hydrogenated amorphous SiCN with 39 atomic percent hydrogen (simulated as Si36N22C28H54), reaction Si-N + H2O → Si-OH + H-N of one molecule with one Si-N bond, one 1.75 Å bond picked for low TS energy and forming Si–N–Si angles of 113° and 122°, with 1 H and 3 N on the attacked Si and 3 Si on the leaving N | r2SCAN+rVV10 (remark: this method missed its lab check on reaction energies; the glass is a bond-switching model) | free energy of reaction (each gas at 1 bar, 25 °C): 0.34 eV | free energy of reaction (each gas at 1 bar, 400 °C): 0.95 eV | free energy of reaction (each gas at 1 bar, 900 °C): 1.71 eV
HfO2 glass, reaction Hf-O + H2 → Hf-H + H-O of one molecule with one Hf-O bond, attack at the Hf of one HfO5 unit, on a typical 2 Å bond whose leaving O is shared by 4 Hf at 102°, 108° and 123° to it | r2SCAN+rVV10 (remark: this method missed its lab check on reaction energies; a learned potential made the glass; other bonds change too; the search is unsure in glasses with a metal; the attacked bond doesn't fully break) | free energy of reaction (each gas at 1 bar, 25 °C): 2.14 eV | free energy of reaction (each gas at 1 bar, 400 °C): 2.68 eV | free energy of reaction (each gas at 1 bar, 900 °C): 3.41 eV
organosilica glass (SiCOH) with Si:CH3 = 3:2 (model composition Si27C18O45H54), reaction Si-CH3 + H2S → Si-SH + CH4 of one molecule with one Si-CH3 bond, one typical bond, r = 1.83 Å, θ(Si–C–X) = 109°/110°/113°, nearest neighbors of attacked Si: 3 O and 1 C, of leaving C: 3 H and 1 Si | r2SCAN+rVV10 (remark: this method missed its lab check on reaction energies; the glass is a bond-switching model) | free energy of reaction (each gas at 1 bar, with the by-product removed to the gas, 25 °C): -0.51 eV | free energy of reaction (each gas at 1 bar, with the by-product removed to the gas, 400 °C): -0.40 eV | free energy of reaction (each gas at 1 bar, with the by-product removed to the gas, 900 °C): -0.25 eV
amorphous Si40O70 cell representing SiOₓ at x = 1.75, reaction Si-Si + HF → Si-F + H-Si of one molecule with one Si-Si bond, at a 2.38 Å bond chosen as representative, where the Si under attack is bound to 3 O and 1 Si and the departing Si to 3 O and 1 Si, the latter's back bonds at 109°, 110° and 117° to the bond | r2SCAN+rVV10 (remark: this method missed its lab check on reaction energies; the glass is a bond-switching model) | free energy of reaction (each gas at 1 bar, 25 °C): -0.65 eV | free energy of reaction (each gas at 1 bar, 400 °C): -0.04 eV | free energy of reaction (each gas at 1 bar, 900 °C): 0.74 eV
Zr2Al2O7 glass, reaction Al-O + H2O → Al-OH + H-O of one molecule with one Al-O bond, at a representative 1.82 Å Al–O bond, with the attacked Al coordinated by 5 O, and the leaving O by 1 Al and 2 Zr at 108° and 136° to that bond | r2SCAN+rVV10 (remark: this method missed its lab check on reaction energies; a learned potential made the glass; other bonds change too; the search is unsure in glasses with a metal; the attacked bond doesn't fully break) | free energy of reaction (each gas at 1 bar, 25 °C): 1.23 eV | free energy of reaction (each gas at 1 bar, 400 °C): 1.90 eV | free energy of reaction (each gas at 1 bar, 900 °C): 2.76 eV
7 at.% F-doped silica glass (SiOF) modeled as Si36F8O68, reaction Si-F + NH3 → Si-NH2 + HF of one molecule with one Si-F bond, at one 1.58 Å bond picked for a low transition state, with the attacked Si bonded to F at 1.58, O at 1.60, O at 1.61 and O at 1.62 Å, and the leaving F to Si at 1.58 Å, the 1st of 2 such | r2SCAN+rVV10 (remark: this method missed its lab check on reaction energies; the glass is a bond-switching model) | free energy of reaction (each gas at 1 bar, with the by-product removed to the gas, 25 °C): 0.69 eV | free energy of reaction (each gas at 1 bar, with the by-product removed to the gas, 400 °C): 0.69 eV | free energy of reaction (each gas at 1 bar, with the by-product removed to the gas, 900 °C): 0.66 eV
a-SiC:H with 42 at.% H (modeled as Si40C44H60), reaction Si-C + H2 → Si-H + H-C of one molecule with one Si-C bond, at one 1.97 Å bond picked for a low transition state, with the attacked Si bonded to 3 C and 1 Si, and the leaving C to 2 H and 2 Si at angles of 103°, 110° and 130° to the bond | r2SCAN+rVV10 (remark: this method missed its lab check on reaction energies; the glass is a bond-switching model) | free energy of reaction (each gas at 1 bar, 25 °C): 0.27 eV | free energy of reaction (each gas at 1 bar, 400 °C): 0.77 eV | free energy of reaction (each gas at 1 bar, 900 °C): 1.43 eV
organosilicate glass (SiCOH) with one methyl group to each Si (modelled as Si22C22O33H66), reaction Si-O + HF → Si-F + H-O of one molecule with one Si-O bond, at one 1.63 Å bond picked for a low product, with the attacked Si bonded to 3 O and 1 C, and the leaving O to 2 Si at an angle of 135° to the bond | r2SCAN+rVV10 (remark: this method missed its lab check on reaction energies; the glass is a bond-switching model) | free energy of reaction (each gas at 1 bar, 25 °C): -0.32 eV | free energy of reaction (each gas at 1 bar, 400 °C): 0.23 eV | free energy of reaction (each gas at 1 bar, 900 °C): 0.92 eV
amorphous HfSiO4, reaction Hf-O + H2O → Hf-OH + H-O of one molecule with one Hf-O bond, at one 2.01 Å bond picked for a low transition state, with the attacked Hf bonded to 6 O, and the leaving O to 1 Si and 1 Hf at an angle of 103° to the bond | r2SCAN+rVV10 (remark: this method missed its lab check on reaction energies; a learned potential made the glass; other bonds change too; the search is unsure in glasses with a metal; the attacked bond doesn't fully break) | free energy of reaction (each gas at 1 bar, 25 °C): -0.94 eV | free energy of reaction (each gas at 1 bar, 400 °C): -0.34 eV | free energy of reaction (each gas at 1 bar, 900 °C): 0.42 eV
amorphous SiBCN with 8% H (modelled as Si28B24N54C8H10), reaction Si-N + NH3 → Si-NH2 + H-N of one molecule with one Si-N bond, at one 1.67 Å bond picked as typical, with the attacked Si bonded to 3 N and 1 C, and the leaving N to 3 Si at angles of 124° and 140° to the bond | r2SCAN+rVV10 (remark: this method missed its lab check on reaction energies; the glass is a bond-switching model; other bonds change too; this glass's gap and easiest reactions may be those of defects; the attacked bond doesn't fully break) | free energy of reaction (each gas at 1 bar, 25 °C): 3.33 eV | free energy of reaction (each gas at 1 bar, 400 °C): 4.02 eV | free energy of reaction (each gas at 1 bar, 900 °C): 4.90 eV
HfAl2O5 glass, reaction Al-O + H2O → Al-OH + H-O of one molecule with one Al-O bond, at a representative 1.75 Å Al–O bond, with the attacked Al coordinated by 4 O, and the leaving O by 1 Al and 2 Hf at 96° and 126° to that bond | r2SCAN+rVV10 (remark: this method missed its lab check on reaction energies; a learned potential made the glass; other bonds change too; the search is unsure in glasses with a metal; the attacked bond doesn't fully break; includes a lasting rearrangement of the glass) | free energy of reaction (each gas at 1 bar, 25 °C): 0.87 eV | free energy of reaction (each gas at 1 bar, 400 °C): 1.50 eV | free energy of reaction (each gas at 1 bar, 900 °C): 2.30 eV
hydrogenated amorphous SiCN with 21 atomic percent hydrogen (simulated as Si46N32C26H28), reaction Si-C + HF → Si-F + H-C of one molecule with one Si-C bond, single site chosen for a low-energy product: bond length 1.91 Å, Si under attack with 2 N and 2 C neighbors, departing C with 1 H and 3 Si neighbors and angles to the bond of 84°, 114° and 122° | r2SCAN+rVV10 (remark: this method missed its lab check on reaction energies; the glass is a bond-switching model; this glass's gap and easiest reactions may be those of defects) | free energy of reaction (each gas at 1 bar, 25 °C): -1.81 eV | free energy of reaction (each gas at 1 bar, 400 °C): -1.20 eV | free energy of reaction (each gas at 1 bar, 900 °C): -0.41 eV
MgAl2O4 glass, reaction Mg-O + H2O → Mg-OH + H-O of one molecule with one Mg-O bond, at one typical 2.08 Å bond of the attacked MgO5 unit, leaving-group O attached to 1 Al and 3 Mg, its other bonds at 89°, 109° and 128° to this one | r2SCAN+rVV10 (remark: this method missed its lab check on reaction energies; a learned potential made the glass; other bonds change too; the search is unsure in glasses with a metal) | free energy of reaction (each gas at 1 bar, 25 °C): 1.31 eV | free energy of reaction (each gas at 1 bar, 400 °C): 1.97 eV | free energy of reaction (each gas at 1 bar, 900 °C): 2.81 eV
amorphous MgSiO3, reaction Si-O + H2O → Si-OH + H-O of one molecule with one Si-O bond, at one 1.62 Å bond picked as typical, with the attacked Si bonded to 4 O, and the leaving O to 1 Si and 2 Mg at angles of 98° and 130° to the bond | r2SCAN+rVV10 (remark: this method missed its lab check on reaction energies; a learned potential made the glass; other bonds change too; the search is unsure in glasses with a metal; the attacked bond doesn't fully break) | free energy of reaction (each gas at 1 bar, 25 °C): 0.93 eV | free energy of reaction (each gas at 1 bar, 400 °C): 1.60 eV | free energy of reaction (each gas at 1 bar, 900 °C): 2.46 eV